Computed values

formula	symmetry	system	method	E_vac − E_F [eV]
CuAgLa₂	-	slab model of the (110) surface, about 8 Å thick	hybrid DFT (HSE06)	2.9
Pd7SnGe2	I4/mmm	(100) surface, 4.0 Å film	HISS	4.9
PaO2	Fm-3m	(110) surface, 9.5 Å film	hybrid DFT (HSE06)	2.4
Ca₄Sb₂N	-	slab model of the (100) surface, about 10 Å thick (on the ordered crystal's own axes), with Zn for the outermost Ca	DFT (PBEsol)	3.1
Al₂Ba₃Ge₄ (010) surface	No. 12	8.7 Å film	DFT (PBEsol)	3.1
Sn₂Ni₄Ca (101) surface	No. 140	5.4 Å film	DFT (r2SCAN)	3.8
In₂CoSc₃ (110) surface	No. 123	4.5 Å film	DFT (PBEsol)	3.6
Pd4Al	P213	(001) surface, 6.6 Å film	DFT (PBEsol)	4.8
AlAuTi (110) surface	No. 107	8.3 Å film	r²SCAN+rVV10	4.5
GaRhZr₄ (100) surface	No. 97	16.6 Å film	DFT-LDA	3.1
AlCu₄Sc₅	-	slab model of the (101) surface, about 13 Å thick ({510} on the underlying cubic axes)	DFT (PBEsol)	3.7
Ni₄PtFeMn₄ (110) surface	No. 83	4.7 Å film	DFT (r2SCAN)	3.9